ScPtIn2 (Cmcm), (001) surface, 7.6 Å film; HSEsol; calculated VBM–CBM gap 0.00 eV
BaAgZn2 (R-3m); MS-PBEl; calculated VBM–CBM gap 0.00 eV
AgCu2GaS4 (Pmn21); PBEsol; calculated VBM–CBM gap 0.00 eV
BaSrNiMoO6 (#216); HSE06; calculated VBM–CBM gap 3.03 eV